Simulation summary

Crystal & Symmetry & System & Functional & Remark & Result \\
\hline
NaSO$_{2}$Br & P2$_{1}$/m, #11 & - & hybrid DFT (HSE06) & - & calculated width of the largest electronic gap close to E$_{F}$ 2.572 eV; calculated electronic gap between occupied and empty levels 2.572 eV \\
Sn$_{2}$PtSe$_{6}$ & P-31m, #162 & - & optB88-vdW & - & K$_{0}$ 33 GPa \\
YFePd6 & P4/mmm & La substituting for Y, 1 in 4 & DFT (r2SCAN) & - & average DOS within approximately ±0.4 eV of the Fermi level 0.618 states/eV per atom; spin polarization near E$_{F}$ -19.52 %; net μ$_{spin}$ per cell 17.77 μB; largest atomic spin magnetic moment 3.658 μB \\
WP2 & Cmc21 & S substituting for P (4-fold site), 1 in 24 & SevenNet-l3i5 (machine-learned potential) & - & energy of substitution 0.17 eV \\
Ti$_{4}$Al$_{5}$ & I4/mmm, #139 & (110) facet, 12.2 Å film & DFT (r2SCAN) & - & surface energy 1.95 J m-2 \\
MgCu$_{2}$SiS$_{2}$Se$_{2}$ & Fmm2, #42 & (110) facet, 13.8 Å film & DFT-PBEsol & - & surface energy 0.66 J m-2 \\
NaAg$_{2}$Cl$_{3}$ & I4/mmm, #139 & (100) facet, 9.7 Å film & hybrid DFT (HSE06) & - & calculated VBM–CBM gap 3.00 eV \\
PdNi$_{4}$Cu$_{4}$ & I4/mmm, #139 & (100) facet, 7.6 Å film & EAM (force field) & - & surface energy 1.75 J m-2 \\
Ca$_{4}$H$_{7}$F & P-43m, #215 & - & DFT (LDA) & - & onset energy of strong light absorption (abs. coeff. 10/μm) 3.494 eV; R at 589 nm 12.92 %; refractive index n (λ = 589 nm) 2.118; absorption index k at 589 nm 0.088; refractive index n (λ = 193 nm) 1.683; absorption index k at 193 nm 1.018 \\
MgZn$_{3}$S$_{4}$ & Pmm2, #25 & S-site Se (next to 2 Mg and 2 Zn), 1 in 16 & hybrid DFT (HSE06) & - & cell length a 3.883 angstrom; cell parameter along the b axis 7.788 angstrom; unit-cell parameter c 5.498 angstrom; average nearest-neighbor distance at the 4-coordinate dopant site 2.482 angstrom; volumetric strain based on volume per atom 0.874 % \\
Mg$_{6}$Bi$_{2}$N & Fm-3m, #225 & neutral Mg-on-Bi antisite, 36-atom cell, from the pure elements & WC & doubtful: it includes the strain energy of another functional's geometry & formation energy 0.91 eV \\
Cd2Sn3ZnO6 & Cm & - & HSE06+D3(BJ) & - & calculated width of the largest electronic gap close to E$_{F}$ 0.746 eV; calculated electronic gap between occupied and empty levels 0.453 eV \\